Simulation summary

SnGeO4 (Cmmm), neutral vacancy on the O sublattice (next to 1 Ge and 2 Sn), 24-atom cell, from the pure elements / PBEsol / E_f 3.86 eV
Hf2ZrSe6 (R-3), neutral vacancy on the Hf sublattice, 36-atom cell, from the pure elements / r2SCAN+D3(BJ)-ATM (remark: doubtful: it includes the strain energy of another functional's geometry) / E_f 7.90 eV
Zr3PtS4Te4 (Pm), neutral S vacancy (site 3 of 4), 24-atom cell, from the pure elements / r2SCAN+rVV10 (remark: doubtful: it includes the strain energy of another functional's geometry) / E_f 4.13 eV
Ge3Si3N8 (Cc), neutral vacancy on the N sublattice (site 8 of 8), 28-atom cell, from the pure elements / PBE / E_f 4.14 eV